First-principles data

Task: estimate the HSE result for the Hf-Mg pair (Hf$_{Zr}$–Mg$_{Zr}$) in m-zirconia (charge -1, spin 1/2, about C1 symmetry, nucleus: O with 2 Zr at 1.99 to 2.02 Å and 1 Mg at 2.14 Å, 2.77 Å from the atom with the most spin) (remark: this charge is never the stable one).
Answer: isotropic ¹⁷O HFCC -3.74 MHz, A$_{dip}$(¹⁷O) (A∥ = A$_{iso}$ + 2A_dip) -4.19 MHz, C$_{Q}$(¹⁷O) 1.08 MHz, asymmetry parameter η 0.18, local spin population from Voronoi analysis 0.022 electrons and integrated s spin density inside the atomic PAW sphere 0.001 electrons

Task: estimate the PBEsol on HSE06 geometries result for the C-C pair (C$_{Al}$–C$_{O}$) in alpha-alumina (R-3c, #167) (charge 0, spin 1/2, about C1 symmetry, nucleus: O with 1 C at 1.37 Å and 3 Al at 2.00 to 2.16 Å, 2.36 Å from the atom with the most spin).
Answer: isotropic ¹⁷O HFCC -12.8 MHz, A$_{dip}$(¹⁷O) (A∥ = A$_{iso}$ + 2A_dip) -6.11 MHz, C$_{Q}$(¹⁷O) -8.13 MHz and local spin population from Voronoi analysis 0.029 electrons

Q: What does PBEsol on HSE06 geometries give for Al on Hf's site next to Zr on Hf's site in monoclinic HfO2 (P21/c) (charge 0, spin 1/2, about C1 symmetry, nucleus: O with 1 Al at 1.85 Å and 2 Hf at 2.04 to 2.13 Å, 2.65 Å from the atom with the most spin) (remark: a lower, rearranged state exists)?
A: The isotropic ¹⁷O HFCC is -6.69 MHz, the A$_{dip}$(¹⁷O) (A∥ = A$_{iso}$ + 2A_dip) is -12.5 MHz, the C$_{Q}$(¹⁷O) is -0.87 MHz and the local spin population from Voronoi analysis is 0.080 electrons.

Q: What does r2SCAN on HSE06 geometries give for the Be-Li pair (Be$_{Ga}$–Li$_{Ga}$) in β-gallium oxide (charge -2, spin 1/2, on the Ga site with 4 O at a mean 1.84 Å and the Ga site with 6 O at a mean 2.00 Å, about C1 symmetry, nucleus: O with 3 Ga at 1.86 to 1.95 Å, 2.67 Å from the atom with the most spin) (remark: in a test radical the isotropic part was over 25% off the all-electron value)?
A: The isotropic ¹⁷O HFCC is -17.5 MHz and the A$_{dip}$(¹⁷O) (A∥ = A$_{iso}$ + 2A_dip) is -13.8 MHz.

Task: estimate the r2SCAN on HSE06 geometries result for the Hf-vacancy pair (Hf$_{La}$–V$_{La}$) in hexagonal lanthanum oxide (charge -1, spin 1/2, about C1 symmetry, nucleus: O with 1 Hf at 2.09 Å, 1 O at 2.20 Å and 2 La at 2.41 to 2.56 Å, part of the defect, 2.2 Å from the atom with the most spin) (remark: this charge is never the stable one; not fully relaxed; in a test radical the isotropic part was over 25% off the all-electron value).
Answer: isotropic ¹⁷O HFCC -89.8 MHz and A$_{dip}$(¹⁷O) (A∥ = A$_{iso}$ + 2A_dip) -71.0 MHz

Task: estimate the DD-PBE0 on HSE06 geometries result for the Sc-W pair (Sc$_{Hf}$–W$_{Hf}$) in HfZrO$_{4}$ (HZO) (Pc, #7) (polar orthorhombic phase, Hf and Zr in alternate (001) planes, charge 0, spin 1/2, about C1 symmetry, nucleus: O with 1 W at 1.96 Å, 2 Zr at 2.13 to 2.23 Å and 1 Sc at 2.49 Å, 1.96 Å from the atom with the most spin).
Answer: isotropic ¹⁷O HFCC 2.19 MHz, A$_{dip}$(¹⁷O) (A∥ = A$_{iso}$ + 2A_dip) -4.26 MHz, C$_{Q}$(¹⁷O) -2.51 MHz and local spin population from Voronoi analysis 0.024 electrons

Task: estimate the r2SCAN on HSE06 geometries result for the Al-vacancy pair (Al$_{Si}$–V$_{O}$) in zircon-type ZrSiO$_{4}$ (charge +2, spin 1/2, about C1 symmetry, nucleus: O with 1 Si at 1.62 Å and 2 Zr at 2.18 to 2.28 Å, 2.45 Å from the atom with the most spin) (remark: in a test radical the isotropic part was over 25% off the all-electron value).
Answer: isotropic ¹⁷O HFCC -5.97 MHz and A$_{dip}$(¹⁷O) (A∥ = A$_{iso}$ + 2A_dip) -3.13 MHz

Q: What does DD-PBE0 on HSE06 geometries give for Zn on Y's site in cubic Y2O3 (Ia-3) (charge +2, spin 3/2, on the Y site with 6 O at a mean 2.28 Å, about C3 symmetry, nucleus: O with 4 Y at 2.24 to 2.35 Å, 2.73 Å from the atom with the most spin, mean of 3 alike) (remark: a lower, rearranged state exists; the ground state is unsure)?
A: The isotropic ¹⁷O HFCC is -3.67 MHz, the A$_{dip}$(¹⁷O) (A∥ = A$_{iso}$ + 2A_dip) is -4.26 MHz, the C$_{Q}$(¹⁷O) is -1.69 MHz and the local spin population from Voronoi analysis is 0.074 electrons.